Computed values

LaSb3Se6 in P21/m by HSE06 -> theoretical smallest valence-to-conduction band separation at the same k-point 1.27 eV, ρ 5.39 g/cm3, energy relative to the most stable decomposition products -3 meV per atom
HfSe2S in P21/m by HSEsol -> theoretical smallest valence-to-conduction band separation at the same k-point 1.33 eV, ρ 6.90 g/cm3, energy relative to the most stable decomposition products -18 meV per atom
Cu2MoO4 in I41/amd by HSEsol -> theoretical smallest valence-to-conduction band separation at the same k-point 2.80 eV, ρ 4.60 g/cm3, energy relative to the most stable decomposition products 53 meV per atom
lithium aluminum vanadium oxide Li3Al2VO6 in C2/m by HSE06 -> theoretical smallest valence-to-conduction band separation at the same k-point 3.23 eV